| crystal | space group | case | theory | result |
|---|---|---|---|---|
| TaNbP₂ | Imm2, no. 44 | +1% isotropic strain within the (001) plane | DFT-PBEsol | energy relative to the unstrained cell 3.624 meV/atom; mean in-plane stress, positive in tension 3.910 GPa |
| MgZnO₂ | Pmc2₁, no. 26 | uniaxially strained by -2% along [100] | DFT-PBEsol | energy relative to the unstrained cell 1.883 meV/atom; uniaxial stress, positive in tension -2.530 GPa |